Calculated properties

GeI6K2 (space group I4/m, #87) by PBEsol (remark: doubtful: the cell is unstable against strain in DFT) → second-order elastic constant C11 16.48 GPa, second-order elastic constant C12 19.81 GPa, second-order elastic constant C13 11.23 GPa, second-order elastic constant C33 21.20 GPa, second-order elastic constant C44 4.62 GPa
YN2 (space group Fm-3m) by PBEsol (remark: doubtful: the cell is unstable against strain in DFT) → second-order elastic constant C11 -5.82 GPa, second-order elastic constant C12 208.1 GPa, second-order elastic constant C44 56.36 GPa